We ran PBEsol on Li7NbO6 (space group #146) (+2% biaxial strain parallel to (0001), zero out-of-plane strain) and found that its hole eff. mass (directional harmonic avg.) is 1.204 m0, its strain energy is 4.800 meV per atom and its mean in-plane stress (negative in compression) is 4.022 GPa. We ran PBEsol on ordered NiSi0.5Ge0.5 (space group #26) (-2.25% [010] uniaxial strain, lateral dimensions fixed) and found that its electronic DOS in a window of about ±0.2 eV centered on the Fermi energy is 0.282 states/eV per atom. When CaAl2Si2-type BaCd2As2 is calculated with r2SCAN (remark: without LO-TO splitting), the top zone-centre optical mode is 163 1/cm. We ran PBEsol on Al2Cu (space group #71) and found that its electronic DOS in a window of about ±0.2 eV centered on the Fermi energy is 0.356 states/eV per atom. We ran PBEsol on Cs2GeCl3I3 (space group R3m) (on the lattice of Cs2SnCl3I3) and found that its calculated energy gap is 0.40 eV. When Pb2ScNbO6 (space group #38) (+1.5% [100] uniaxial strain) is calculated with PET-OMAD-S+D3(BJ) (machine-learned potential), the atomic volume is 13.4 Å3/atom. When CuSbF4 (space group #65) (at 6 GPa) is calculated with PBEsol, the atomic volume is 13.6 Å3/atom. When WMoO6 (space group Amm2) (-2% biaxial strain in the (001) plane) is calculated with r2SCAN (remark: without LO-TO splitting), the top zone-centre optical mode is 1038 1/cm. Experiment gives W (Im-3m) a bulk modulus of 307 GPa. We ran SevenNet-0 (machine-learned potential) on W (space group #229) and found that its bulk modulus is 300 GPa. In experiments on BaTe (Fm-3m), the formation enthalpy is -269.6 kJ/mol, or -1.397 eV/atom. We ran MACE-MPA-0 (machine-learned potential) on rock-salt BaTe and found that its E_form is -1.81 eV/atom. We ran PBE on Cu2PBr (space group R3m) and found that its atomic volume is 20.2 Å3/atom. We ran PET-MAD-S 1.6 (machine-learned potential) on La8Te (space group #189) (+1.5% shear, axes [11-20] and [1-100]) and found that its strain energy is 0.235 meV per atom and its shear stress is 0.167 GPa.